Within r²SCAN+rVV10, CsLuFeS3 (Cmcm, No. 63) is found to have a formation energy of -1.61 eV/atom. Ni3CuGa2 (P4/mmm) was studied in r2SCAN, where its calculated band gap equals 0.00 eV. Within r2SCAN, YIrGa4 (Pmma) is found to have a states at Fermi level with spin-orbit coupling of 0.28 per eV per atom. La2Rh3CuSn4 (P-4m2, No. 115) was studied in r2SCAN, where its mean Bader charge (La) equals 1.59 e, its mean Bader charge (Rh) equals -1.09 e, its mean Bader charge (Cu) equals -0.31 e and its mean Bader charge (Sn) equals 0.10 e. CsSrPSe4 (P2_1/m, No. 11) was studied in r²SCAN+rVV10 shifted to the HSE06 gap, where its refractive index at long wavelengths equals 2.19, its electronic permittivity equals 4.81, its refractive index at 589 nm equals 2.31, its birefringence at long wavelengths equals 0.076, its birefringence at 589 nm equals 0.103 and its onset of direct absorption at 1 per μm equals 2.96 eV. ordered LaGe0.5Si0.5 (Amm2, No. 38) was studied in r2SCAN, where its interband ε2 (0.5 eV) equals 30, its interband ε2 (0.75 eV) equals 24, its interband ε2 (1 eV) equals 21, its interband ε2 (1.25 eV) equals 18, its interband ε2 (1.5 eV) equals 18 and its interband ε2 (2 eV) equals 16. Sc3NiCu2Zn3 (P-62m, No. 189) was studied in r2SCAN, where its mean Bader basin volume (Sc) equals 11.4 Å³, its mean Bader basin volume (Ni) equals 16.4 Å³, its mean Bader basin volume (Cu) equals 20.4 Å³ and its mean Bader basin volume (Zn) equals 17.1 Å³. Within r²SCAN+U+rVV10 shifted to the HSE06 gap, Ba2MnCl6 (P21/c) is found to have a refractive index at 589 nm (at 18° from a) of 1.78, a refractive index at 589 nm (at 51° from c) of 1.80 and a refractive index at 589 nm (along b) of 1.80. TiSnO3 (I4/m, No. 87) was studied in r²SCAN+rVV10, where its density equals 5.06 g/cm³. Within r2SCAN, K4ZrO4 (P-1, No. 2) is found to have a nearest neighbours (Zr–O) of 1.97 Å and a nearest neighbours (K–O) of 2.63 Å. Within r2SCAN, Sc2Mn2Sn2C (C2/m, No. 12) is found to have a states at Fermi level with spin-orbit coupling of 0.38 per eV per atom. NaBaB9O15 (R3c) was studied in r2SCAN, where its electron density of states mass equals 0.64 m_e, its effective density of conduction states at 300 K equals 1.3e+19 per cm³, its distance to the next conduction band equals 1.08 eV, its hole mass equals 23 m_e, its hole density of states mass equals 23 m_e and its effective density of valence states at 300 K equals 2.8e+21 per cm³. Within r2SCAN, CmPo2O5Br (I4/mmm, No. 139) is found to have a net moment of 0.00 μB per formula unit. Within r2SCAN, Ta2Ru5SiB2 (P4/mbm, No. 127) is found to have a states at the Fermi level per eV per atom of its element (Ta 5d) of 0.48, a states at the Fermi level per eV per atom of its element (Ru 4d) of 0.29, a states at the Fermi level per eV per atom of its element (Si 3p) of 0.058 and a states at the Fermi level per eV per atom of its element (B 2p) of 0.083. Within r2SCAN, PbCu3V2O8Cl2 (Ibam) is found to have a magnetic moment of 0.00 μB/atom. Mg2InNpO6 (R3, No. 146) was studied in r2SCAN, where its sizes of spin moments (with spin-orbit coupling, Np) equals 1.63 μB and its net spin moment (with spin-orbit coupling) equals 1.79 μB per formula unit. Within r2SCAN, ordered Zr2.5Ti0.5In2 (P4/mmm, No. 123) is found to have an absorption of a small sphere in water (400 to 700 nm) of 14 μm²/μm³ and an absorption of a small sphere in water (700 to 1350 nm) of 6.0 μm²/μm³. SnTaNbO6 (Cm, No. 8) was studied in r2SCAN, where its hole density of states mass equals 5.1 m_e, its effective density of valence states at 300 K equals 2.9e+20 per cm³ and its distance to the next valence band equals 1.94 eV. CoAl3 (Pnma, No. 62) was studied in r2SCAN, where its wavelength (dip in reflectance) equals 600 nm and its reflectance (dip in reflectance) equals 46 %. MgCuP (P63mc) was studied in r2SCAN, where its gap slope with pressure equals 26.5 meV/GPa, its calculated gap slope with log volume equals -2.48 eV, its calculated least direct gap slope with log volume equals -6.00 eV and its hydrostatic bulk modulus equals 93.5 GPa. BiCuS3 (Pnma, No. 62) was studied in r2SCAN, where its distance to the next valence band equals 0.27 eV. HgFeCl14 (C2) was studied in HSE06, where its calculated band gap equals 1.12 eV. Within r²SCAN+rVV10 shifted to the HSE06 gap, Sr3Ge2P4 (P2_1/c, No. 14) is found to have a refractive index at 589 nm (at 3° from a) of 3.62, a refractive index at 589 nm (along b) of 3.70 and a refractive index at 589 nm (nearly perpendicular to the ab plane) of 4.01. Within r2SCAN, Ca4MgTa3N8 (R-3m, No. 166) is found to have a width of hyperbolic range of 0.00 eV and a mean interband ε2 from 800 to 2500 nm of 0.85.